Computed values

an O vacancy holding two H in amorphous InGaZnO4 of low density (4.75 g/cm³), mean over sites by HISS (remark: a learned potential made the glass; not checked against measurements) → reaction energy per H of filling the vacancy from H2 gas (negative if favourable) (charge 0 when empty and 0 when filled, Fermi level at the conduction band minimum) 0.00 eV
the reaction SiH2I2* → SiHI2* + H* on Si-terminated NiSi2(111) precovered with 15.6 Ni per nm², 1.15 nm² cell by optB88-vdW//rev-vdW-DF2 (remark: the same calculation in rev-vdW-DF2 missed its lab check on clean surfaces' barriers; an adsorbed state may be short-lived; it may split as it lands; the top lies below the separated reactants or products) → activation barrier from the adsorbed reactant 0.05 eV
Rh(cyclo[CCH2CH2CHCHCH2CH2CH])(EtCp) adsorbed on Rh(100) by rev-vdW-DF2 (remark: an adsorbate's ring lies on the surface, and has nearly left its metal; some starts fell apart, so it may be short-lived) → net Bader charge on the adsorbate -0.25 e, work function change on adsorption (one adsorbate per 1.82 nm²) -1.16 eV, highest harmonic wavenumber of the adsorbate 3094 cm-1
m-phase HfO2(001) contacted on both sides by Ti3AlC(001), Al atom (bonded to 1 O at 1.92 Å, 1 C at 2.05 Å and 4 Ti at 2.76 to 3.00 Å; bonded to the added C; in the electrode's outer plane) at interstitial C (0.5 Å outside the electrode's outer plane) in a stack by LAK ΔSCF on r2SCAN geometries (remark: atoms' shifts narrowly missed their lab check; one small model of the interface; the stack's own moments are left out; the frozen core made Al's shifts 12% off in test molecules) → core-level Al 2p binding-energy shift (relative to the same atom without the defect) 0.28 eV
the second intermediate in the aqueous cleavage of the Hf-O bond of Hf(OH)3-OHf(OH)3 (a cluster model of HfO2) by H3PO4, 4 further explicit waters, etchant at 1 mol/L, a path on which the metal first binds the new group; at this point: with the bond whole and a new group other than water on the metal by ωB97M-V/SMD//B3LYP-D4 → Hf-O Wiberg bond order (bond to the leaving group) 0.25, intrinsic atomic orbital charge on the central Hf 1.73 e, intrinsic atomic orbital charge on the leaving O -0.68 e
amorphous In-Ga oxide (In:Ga = 1:2), Ga atom (neighbours O at 1.83, 1.84 and 1.87 Å; H at 1.62 Å; nearest metal Ga at 3.00 Å; 1.44 Å from the defect) at an O vacancy holding one H (charge -1; as H on metal; the missing O was bonded to 1 In and 3 Ga; nearest metals Ga at 1.4 Å, Ga at 2.0 Å, Ga at 2.3 Å, In at 3.1 Å and Ga at 3.3 Å) by r2SCAN ΔSCF (remark: not checked against measurements; a learned potential made the glass; metals trap two of the electrons, and in HSE06 such forms are almost never as stable as charge +1; without the cell's charged background, about 0.2 eV higher per unit of positive charge) → core-level Ga 2p binding-energy shift (relative to its element's mean in the defect-free film) 0.06 eV
amorphous In-Ga-Zn oxide (In:Ga:Zn = 2:3:1), O atom (bonded to 2 In and 1 Ga at 1.86 to 2.16 Å), defect-free, quenched sample 6 by r2SCAN with semicore states (remark: such values missed their lab check; a learned potential made the glass) → quadrupole coupling C_Q of ¹⁷O 3.26 MHz
orthorhombic Hf0.5Zr0.5O2 sandwiched between two TiN(111) electrodes with 5.6 extra O/nm², Ti atom (bonded to 1 H at 2.04 Å, 3 N at 2.07 to 2.10 Å and 2 O at 2.16 to 2.38 Å; bonded to the added H; in the electrode's outer plane that the polarization points away from) at H on O's site (1.2 Å outside the electrode's outer plane that the polarization points away from) in a stack by LAK ΔSCF on r2SCAN geometries (remark: atoms' shifts narrowly missed their lab check; one small model of the interface; the oxide has a head-to-head domain wall) → core-level Ti 2p binding-energy shift (relative to the same atom without the defect) -0.31 eV
sinoite (disilicon dinitride oxide), fluorine atom occupying an oxygen lattice site adjacent to an aluminum atom occupying a silicon lattice site, charge -1, spin 1/2, about C1 symmetry, nucleus: Al with 3 N at 1.83 to 1.87 Å and 1 F at 1.84 Å, part of the defect, 2.86 Å from the atom with the most spin by r2SCAN on HSE06 geometries (remark: this charge is never the stable one; the isotropic part lacks core polarization) → isotropic ²⁷Al hyperfine coupling a 60.2 MHz, axial ²⁷Al hyperfine coupling b (A∥ = a + 2b) 7.86 MHz
a parallel bilayer of GaSe in AbbA BccB stacking, under a vertical pressure of 4 GPa, sites lettered from the bottom, anions in capitals by HSE06-D3(BJ) on r2SCAN+rVV10 geometries (remark: not checked against measurements) → electrostatic potential step (vacuum above minus below) -40.1 mV
Ge_2Si≡Ge• near SiO2 on relaxed Si0.25Ge0.75(001), 0.5 Å into the Si0.25Ge0.75 from interface 2, total charge 0, reaction: Ge• + H2 → Ge-H + H by RPBE (remark: one path at one site in one model; the same calculation in HSE06 missed its lab check) → reaction energy from separated reactants to separated products 1.52 eV
Si(100)-(2×1), with one F on each dimer atom, etch step Cl2(g) → Cl (on a further Si and a further Si) + Cl (on the site's own Si), with the surface's Si-Si parted (the first reaction of Cl2 near the Si-Si back bond of (*Si)2SiF2; once the site has reacted with 1 F2), 1.18 nm² cell by r2SCAN+rVV10 → change in the cell's outward dipole (at the transition state, from the surface before the step) -0.13 e Å, change in the cell's outward dipole (with the products adsorbed, from the surface before the step) -0.08 e Å
C-type dysprosium oxide, platinum interstitial defect, chemical potentials referenced to the elemental phases by rev-vdW-DF2 with HSE06 band edges (remark: a lower state may be missing; the guest's 4f shell is frozen; not checked against measurements) → formation energy with Fermi level in mid gap 3.77 eV, most stable charge with Fermi level in mid gap 0.00 e
reaction SiH2I2* → SiH2I* + I* on Ru/Si-terminated CsCl-type RuSi(110) precovered with 12.3 O per nm², slab cell with a surface area of 0.97 nm² by rev-vdW-DF2 (remark: this method missed its lab check on clean surfaces' barriers; the layer has a lower arrangement that the search missed; the surface itself rearranges; counts from the reactant's rearranged layer; the search may have missed a lower arrangement of the layer; may include a further rebuilding of the surface) → energy of the transition state relative to the gas-phase reactant 0.87 eV
a-GaZnO (Ga:Zn = 5:1), O atom (neighbours Ga at 1.87 Å (which has 4 O), Ga at 1.88 Å (5 O), Ga at 1.98 Å (4 O); 2.66 Å from the defect) at interstitial H (charge -1; as H on metal; nearest metals Ga at 1.5 Å, Ga at 2.4 Å, Ga at 2.6 Å, Ga at 3.0 Å and Ga at 3.1 Å) by r2SCAN (remark: not checked against measurements; a learned potential made the glass; usually not the lowest form at this charge; without the cell's charged background, about 0.2 eV higher per unit of positive charge; with the core hole its sign may differ) → initial-state O 1s binding-energy shift (relative to its element's mean in the defect-free film) -0.50 eV, initial-state O 1s binding-energy shift (relative to the same atom without the defect) -0.46 eV
monocation [La(SO4)(H2O)8]⁺ in water solution, capped square antiprismatic, singlet, ligand bound by 1 sulfuryl O; ligand, in any protonation state: sulfate by ωB97M-V/SMD//B3LYP-D4 with 12 explicit outer waters → total intrinsic atomic orbital charge on the outer waters 0.30 e
diamond(100)-(2×1), with one H on each dimer atom, after replacing 15.8 H per nm² by F, 1.01 nm² cell by r2SCAN+rVV10 → number of broken back bonds in the cell 0
InF3(01-12), ligand transfer F* + SiBr4 → Br* + SiFBr3, which hands Br to a top In atom (originally bonded to 6 F), 1.17 nm² slab cell by transition-state theory on RPBE//r2SCAN+rVV10 (remark: r2SCAN+rVV10 missed its lab check on barriers) → log10 of the rate of crossing the barrier in s⁻¹ (from the gas at 1 Torr, per free site, 150 °C) -11.4, log10 of the rate of crossing the barrier in s⁻¹ (from the gas at 1 Torr, per free site, 250 °C) -9.1, log10 of the rate of crossing the barrier in s⁻¹ (from the gas at 1 Torr, per free site, 350 °C) -7.5
wurtzite AlN in P63mc, Zn on Al's site next to a vacancy of N, charge +1, spin 1/2, about Cs symmetry, nucleus: Zn with 3 N at 1.95 to 1.97 Å, part of the defect, 3.38 Å from the atom with the most spin by PBEsol on HSE06 geometries (remark: the isotropic part lacks core polarization) → isotropic ⁶⁷Zn hyperfine coupling a 5.30 MHz, axial ⁶⁷Zn hyperfine coupling b (A∥ = a + 2b) 5.25 MHz
non-crystalline Si3N4 with areal densities of 4.3 fluorine atoms/nm² and 4.3 NH groups/nm², etch step (*N)2(*NH)SiF + HF(g) → (*N)2SiF2···*NH2 (HF adding across the Si-N back bond (to *NH)), at the reacting Si, whose initial neighbours F, N, N and N sit at 1.59, 1.69, 1.80 and 1.84 Å, lateral cell area 1.16 nm² by RPBE//r2SCAN+rVV10 (remark: not checked against measurements; its edge-sharing tetrahedra may be unusually reactive; one patch of a glass that a learned potential made; one site of one small amorphous model; other bonds change too; the surface is metastable, as it has a lower form) → reaction energy (from the separated reactants to the product) -2.61 eV
Aurivillius-phase strontium bismuth tantalate in Cmc21, barium atom occupying a tantalum lattice site by r2SCAN → distance from the Ba atom to its nearest neighbour, O (charge +1) 2.47 Å, displacement of the Ba atom from the lattice site (charge +1) 1.18 Å, distance from the Ba atom to its nearest neighbour, O (charge -1) 2.42 Å, displacement of the Ba atom from the lattice site (charge -1) 1.07 Å, distance from the Ba atom to its nearest neighbour, O (charge -3) 2.40 Å, displacement of the Ba atom from the lattice site (charge -3) 0.60 Å
indium phosphide in F-43m, ordered Si-for-In substitution (1 per 8 In sites), charge-neutral In7SiP8 cell with F-43m symmetry, under [111] uniaxial tensile stress, remaining stresses zero by PBEsol → true tensile stress (at 1% tensile strain) 0.70 GPa, true tensile stress (at 2.5% tensile strain) 1.84 GPa, true tensile stress (at 5% tensile strain) 4.00 GPa, true tensile stress (at 7.5% tensile strain) 6.15 GPa, true tensile stress (at 10% tensile strain) 8.15 GPa, true tensile stress (at 12.5% tensile strain) 9.86 GPa
wurtzite ZnO (0001) slab model (space group P63mc, 6 cation layers, no substrate), (2×2) cell, NH2⁻(ads) on the (+) face, H⁺(ads) on the (−) face, 4 of each per 36 Å² by r2SCAN+rVV10 (remark: not checked against measurements) → spacing between cation layers 1 and 2 (counted from the polarization's positive face) 2.477 Å, spacing between cation layers 2 and 3 (counted from the polarization's positive face) 2.621 Å, spacing between cation layers 3 and 4 (counted from the polarization's positive face) 2.608 Å, spacing between cation layers 4 and 5 (counted from the polarization's positive face) 2.609 Å, spacing between cation layers 5 and 6 (counted from the polarization's positive face) 2.602 Å
bare monoclinic HfO2(001), surface O atom (bonded to Hf, and to Si of the adsorbate; 0.4 Å above the adsorbate-free surface's top heavy atom) beside reacted SiH(NMe2)3 (split into C4H13N2Si (on Hf and O) and C2H6N (on Hf)), coverage 0.95 per nm² by HSE06 ΔSCF on r2SCAN+rVV10 geometries (remark: its lab check passed, but had no case like this; the surface is metastable, as it has a lower form; other products may be lower) → core-level O 1s binding energy (from the vacuum level of the adsorbate-free surface, calibrated to one measured line) 536.20 eV, core-level O 1s binding-energy shift (relative to the substrate's own line) 0.15 eV
aqueous conversion of [Sb(H2PO4)2(OH)(H2O)] (seesaw, singlet, ligand bound by 2 phosphoryl O, protonated at phosphoryl O ×4) to [Sb(H2PO4)2(OH)(H2O)2] (square pyramidal, singlet, ligand bound by 2 phosphoryl O, protonated at phosphoryl O ×4), balanced by liquid water; ligand, in any protonation state: phosphate by PBE0-D3(BJ)/SMD//B3LYP-D4 with no outer waters (remark: not checked against measurements) → standard Gibbs energy change at 25 °C -0.3 kJ/mol
tetragonal SrTiO3 in I4/mcm, Au on Ti's site, charge 0, spin 1/2, about C1 symmetry, nucleus: O with 1 Ti at 1.97 Å, 1 Au at 1.99 Å and 3 Sr at 2.59 to 2.91 Å, 1.99 Å from the atom with the most spin by PBEsol on HSE06 geometries (remark: this charge is never the stable one; some of the distortion may be the host's own) → isotropic ¹⁷O hyperfine coupling a -12.0 MHz, axial ¹⁷O hyperfine coupling b (A∥ = a + 2b) -4.01 MHz, quadrupole coupling eQVzz/h of ¹⁷O -7.82 MHz, net spin on the atom (in its Voronoi cell) 0.023 electrons
reaction Ru(Me-amd)2(CO)2* → Ru(Me-amd)2(CO)* + CO* on Al-terminated RuAl(100) precovered with 22.3 Ru per nm², 1.61 nm² cell, Me-amd: N,N'-dimethylacetamidinate by harmonic transition-state theory on rev-vdW-DF2 (remark: this method missed its lab check on clean surfaces' barriers; an adsorbed state may be short-lived; the program warned about an electronic state; the search may have missed a lower arrangement of the layer; may be too fast, as any rise to the separated fragments isn't counted) → log10 of the forward rate constant in s⁻¹ (200 °C) 9.5, log10 of the forward rate constant in s⁻¹ (300 °C) 10.2, log10 of the forward rate constant in s⁻¹ (400 °C) 10.6
surface obtained by adding 1.6 HCl units per nm² to clean Ge(100) with p(2×2) dimer buckling, recoil ejection of Cl from the surface, PKA: outermost Cl with 1 Cl–Ge bond to the surface, direction: outward normal, cell: 1.28 nm², temperature: 0 K by RPBE on r2SCAN geometries (remark: the same calculation in r2SCAN missed its lab check on differences between elements' cohesive energies) → frozen-atom removal energy (to take neutral Cl far away with every atom frozen) 3.42 eV
amorphous In-Ga-Zn oxide (In:Ga:Zn = 1:1:4), Zn atom (neighbours O at 1.87, 1.92 and 2.00 Å; nearest metal Ga at 2.64 Å; 4.89 Å from the defect) at an O vacancy holding one H (charge 0; as H on metal; the missing O was bonded to 2 Ga and 2 Zn; nearest metals Ga at 1.8 Å, Zn at 1.8 Å, Zn at 2.5 Å, Ga at 2.6 Å and Zn at 3.3 Å) by r2SCAN (remark: not checked against measurements; a learned potential made the glass; it may ionize in a larger cell; the isotropic part lacks core polarization; this form is never the stable one in HSE06) → isotropic ⁶⁷Zn hyperfine coupling 102 MHz, principal ⁶⁷Zn hyperfine value (smallest in size) 92.0 MHz, principal ⁶⁷Zn hyperfine value (middle in size) 93.0 MHz, principal ⁶⁷Zn hyperfine value (largest in size) 120 MHz
the reaction Ti(CH3)Cl3* + SiI3* → Ti(CH3)Cl2* + SiClI3* on Si/Ti-terminated C54-TiSi2(131) (axes a < b < c) by harmonic transition-state theory on RPBE//rev-vdW-DF2 (remark: the barrier may be far too high, as the top wasn't joined to the reactant; no saddle, as the path falls straight to the products; a reactant or product has no intact minimum) → log10 of the forward rate constant in s⁻¹ (200 °C, per site at unit coverages) -7.7, log10 of the forward rate constant in s⁻¹ (300 °C, per site at unit coverages) -4.1, log10 of the forward rate constant in s⁻¹ (400 °C, per site at unit coverages) -1.5
amorphous As2Se3 network, reaction As-Se + NH3 → As-NH2 + H-Se of one molecule with one As-Se bond, unreacted molecule beside one As–Se bond (2.46 Å, chosen for a low saddle-point energy), As under attack 3-fold coordinated by Se, leaving Se 2-fold by As at 91° to the bond by r2SCAN+rVV10 (remark: a learned potential made the glass) → distance from the attacked As to the leaving Se 2.44 Å, distance from the attacked As to the molecule's N 4.27 Å, distance from the molecule's N to the transferred H 1.02 Å, distance from the leaving Se to the transferred H 4.28 Å
thermal ALD process for MoSi2 with MoO2Cl2 as the first precursor and Si3H8 as the second reactant on Si-terminated tetragonal MoSi2(112), doses: 10 Pa for 2 s then 100 Pa for 10 s, with 5 s purges by a mean-field microkinetic model on optB88-vdW//rev-vdW-DF2 (worse than guessing on published processes) (remark: this model missed its lab check; some by-products' volatility is assumed; saturation is unsure, as dense layers rebuild the surface; no growth of MoSi2, with solid SiO2 favoured; that may be false, as this functional puts deposition too far uphill) → net Mo growth per cycle (100 °C) 0.00 atoms/nm², net Si growth per cycle (100 °C) 0.00 atoms/nm²